{"compound": "ZnO", "space_group": "P63mc", "system": "O vacancy at the prismatic stacking fault on (11-20), with a shift of 1/2[1-101], charge 0", "method": "DFT (r2SCAN)", "ΔV_rel at a site remote from the fault plane [Å3]": -10.2}
{"compound": "wurtzite GaN", "system": "Al_Ga-F_i associate, global-minimum configuration found for each charge state", "method": "DD-r²SCAN", "remark": "not checked against measurements", "relaxation volume for q = -1, E_F at the VBM [Å3]": 6.1, "relaxation volume (charge state -1, electron reservoir at the CBM) [Å3]": 0.1, "∂E^f/∂ε_biax, (001) plane, tensile ε > 0, q = -1, E_F = VBM [meV/%]": -84, "lowest slope of formation energy vs. tensile strain among defect orientations, uniaxial stress along [100], charge -1, Fermi level at the valence band maximum [meV/%]": -39, "max. dE_f/dε over orientations (uniaxial stress ∥ [100], tensile ε > 0, q = -1, E_F = E_VBM) [meV/%]": -23}
{"compound": "4H-CSi", "space_group": "P63mc", "system": "point defect O_i, ground-state configuration along the migration path", "method": "DFT-PBEsol", "remark": "not checked against measurements", "relaxation volume for q = -2, E_F at the VBM [Å3]": 10.0, "relaxation volume (charge state -2, electron reservoir at the CBM) [Å3]": 9.6}
{"compound": "monoclinic HfO2", "system": "point defect S_O, global-minimum configuration found for each charge state", "method": "DD-r²SCAN", "remark": "not checked against measurements", "relaxation volume for q = -1, E_F at the VBM [Å3]": 7.3, "relaxation volume (charge state -1, electron reservoir at the CBM) [Å3]": 6.0}
{"compound": "TiSi2", "space_group": "Cmcm", "system": "Ni on Si's site, the 4c Si site whose nearest neighbor is Si at 2.38 Å", "method": "DFT (r2SCAN)", "relaxation volume in a 216-site supercell [Å3]": -0.5, "nearest defect atom–Si distance [Å]": 2.24, "off-centre displacement of the Ni defect atom from its site [Å]": 0.09, "QTAIM charge of the Ni defect atom [e]": -0.79}
{"compound": "wurtzite AlN", "space_group": "P63mc", "system": "Ga on Al's site next to O on N's site, in its lowest form at each charge", "method": "DD-r²SCAN", "remark": "not checked against measurements", "relaxation volume for q = -1, E_F at the VBM [Å3]": 6.3, "relaxation volume (charge state -1, electron reservoir at the CBM) [Å3]": -0.7, "∂E^f/∂ε_biax, (001) plane, tensile ε > 0, q = -1, E_F = VBM [meV/%]": -208, "lowest slope of formation energy vs. tensile strain among defect orientations, uniaxial stress along [100], charge -1, Fermi level at the valence band maximum [meV/%]": -92, "max. dE_f/dε over orientations (uniaxial stress ∥ [100], tensile ε > 0, q = -1, E_F = E_VBM) [meV/%]": -37}
{"compound": "cubic Au", "space_group": "Fm-3m", "system": "S substituting for Au in an off-center position", "method": "DFT (r2SCAN)", "relaxation volume in a 216-site supercell [Å3]": 5.1, "nearest defect atom–Au distance [Å]": 2.49, "off-centre displacement of the S defect atom from its site [Å]": 0.74, "QTAIM charge of the S defect atom [e]": -0.33}
{"compound": "beta-N4Si3", "system": "point defect N_Si, global-minimum configuration found for each charge state", "method": "DFT (r2SCAN)", "remark": "not checked against measurements", "relaxation volume for q = +1, E_F at the VBM [Å3]": -10.5, "relaxation volume (charge state +1, electron reservoir at the CBM) [Å3]": -8.2, "∂E^f/∂ε_biax, (001) plane, tensile ε > 0, q = +1, E_F = VBM [meV/%]": 254, "lowest slope of formation energy vs. tensile strain among defect orientations, uniaxial stress along [100], charge +1, Fermi level at the valence band maximum [meV/%]": 54, "max. dE_f/dε over orientations (uniaxial stress ∥ [100], tensile ε > 0, q = +1, E_F = E_VBM) [meV/%]": 91}
{"compound": "orthorhombic Al3Ni5", "space_group": "Cmmm", "system": "point defect V_Al, Wyckoff 4j Al site, lattice parameter a smaller than b", "method": "DFT (r2SCAN)", "relaxation volume in a 192-site supercell [Å3]": -6.3, "minimum distance between the vacant lattice site and Ni [Å]": 2.33}
{"compound": "C-type O3Sc2", "system": "V_O-V_O associate, global-minimum configuration found for each charge state", "method": "DFT (r2SCAN)", "remark": "not checked against measurements", "relaxation volume for q = -1, E_F at the VBM [Å3]": 1.7, "relaxation volume (charge state -1, electron reservoir at the CBM) [Å3]": 0.4}
{"compound": "cubic Cu", "space_group": "Fm-3m", "system": "F at a vacancy trap site, nearest neighbors of F: 12 Cu", "method": "DFT (r2SCAN)", "remark": "rough, from a coarse k-mesh", "Ω_rel [Å3]": 1.5}
{"compound": "monoclinic GaInO4Zn", "space_group": "P2/m", "system": "point defect Fe_Ga, ordered cations, ground-state configuration in each charge state", "method": "DFT (r2SCAN)", "remark": "not checked against measurements", "V_rel (q = 0) [Å3]": 1.4}
{"compound": "hexagonal La2O3", "space_group": "P-3m1", "system": "Si_La-V_La associate, global-minimum configuration found for each charge state", "method": "DFT (r2SCAN)", "remark": "not checked against measurements", "relaxation volume for q = -2, E_F at the VBM [Å3]": -4.9, "relaxation volume (charge state -2, electron reservoir at the CBM) [Å3]": -5.5, "∂E^f/∂ε_biax, (001) plane, tensile ε > 0, q = -2, E_F = VBM [meV/%]": 167, "lowest slope of formation energy vs. tensile strain among defect orientations, uniaxial stress along [100], charge -2, Fermi level at the valence band maximum [meV/%]": 12, "max. dE_f/dε over orientations (uniaxial stress ∥ [100], tensile ε > 0, q = -2, E_F = E_VBM) [meV/%]": 42}
{"compound": "cubic AlNi", "space_group": "Pm-3m", "system": "point defect Cl_i", "method": "DFT (r2SCAN)", "relaxation volume in a 216-site supercell [Å3]": 27.4, "nearest defect atom–Ni distance [Å]": 2.07, "QTAIM charge of the Cl defect atom [e]": -1.16}
{"compound": "ε-CoSi", "system": "vanadium-on-Co substitution", "method": "DFT (r2SCAN)", "remark": "not checked against measurements", "Ω_rel [Å3]": 7.6, "on-site magnetic moment of the solute [μB]": 1.6, "difference in total spin moment between the defective and perfect supercells, M(defect) − M(perfect) [μB]": 4.8, "slope of the defect formation energy versus biaxial strain in the (001) plane (tensile positive) [meV/%]": -144, "dE_f/dε (uniaxial stress ∥ [100], tensile ε > 0) [meV/%]": -52}
{"compound": "cubic Nb", "space_group": "Im-3m", "system": "Cl substituting for Nb in an off-center position", "method": "DFT (r2SCAN)", "relaxation volume in a 216-site supercell [Å3]": 1.4, "nearest defect atom–Nb distance [Å]": 2.53, "off-centre displacement of the Cl defect atom from its site [Å]": 0.84, "QTAIM charge of the Cl defect atom [e]": -0.96}
{"compound": "khatyrkite (Al2Cu)", "system": "point defect Sn_Al", "method": "RPBE", "remark": "not checked against measurements", "Ω_rel [Å3]": 9.4, "slope of the defect formation energy versus biaxial strain in the (001) plane (tensile positive) [meV/%]": -56, "dE_f/dε (uniaxial stress ∥ [100], tensile ε > 0) [meV/%]": -18}
{"compound": "β-Ga2O3", "system": "C_O-Si_Ga associate, global-minimum configuration found for each charge state", "method": "DD-r²SCAN", "remark": "not checked against measurements", "V_rel (q = 0) [Å3]": 0.1}
{"compound": "monoclinic HfO4Zr", "space_group": "Pc", "system": "point defect Ga_i, ordered alloy, lowest-energy configuration along the migration path", "method": "hybrid DFT (HSE06)", "remark": "a rival form or path lies close; not checked against measurements", "relaxation volume for q = +1, E_F at the VBM [Å3]": 13.5, "relaxation volume (charge state +1, electron reservoir at the CBM) [Å3]": 15.2}
{"compound": "W", "space_group": "Im-3m", "system": "Zr on W's site", "method": "RPBE", "remark": "the same calculation in PBEsol missed its lab check", "Ω_rel [Å3]": 4.3, "slope of the defect formation energy versus biaxial strain in the (110) plane (tensile positive) [meV/%]": -94, "dE_f/dε (uniaxial stress ∥ [100], tensile ε > 0) [meV/%]": -36}
{"compound": "cubic Ir", "space_group": "Fm-3m", "system": "interstitial Cl (Cl_i) diffusion, at the top of the highest barrier on the 3D diffusion pathway, 7 Ir neighboring Cl", "method": "DFT (r2SCAN)", "remark": "rough, from a coarse k-mesh", "Ω_rel [Å3]": 23.4}
{"compound": "alpha-quartz SiO2", "space_group": "P3221", "system": "interstitial C, in its lowest form at each charge", "method": "DD-r²SCAN", "remark": "not checked against measurements", "relaxation volume for q = -1, E_F at the VBM [Å3]": 7.2, "relaxation volume (charge state -1, electron reservoir at the CBM) [Å3]": -13.5}
{"compound": "face-centered cubic Co", "system": "point defect Ru_Co", "method": "DFT-PBEsol", "remark": "the same calculation in RPBE missed its lab check", "Ω_rel [Å3]": 4.1, "slope of the defect formation energy versus biaxial strain in the (111) plane (tensile positive) [meV/%]": -89, "dE_f/dε (uniaxial stress ∥ [100], tensile ε > 0) [meV/%]": -17}
{"compound": "cubic CaF2", "system": "V_Ca-V_F associate, global-minimum configuration found for each charge state", "method": "hybrid DFT (HSE06)", "remark": "an unsure charge correction; not checked against measurements", "relaxation volume for q = -2, E_F at the VBM [Å3]": 19.1, "relaxation volume (charge state -2, electron reservoir at the CBM) [Å3]": -5.3}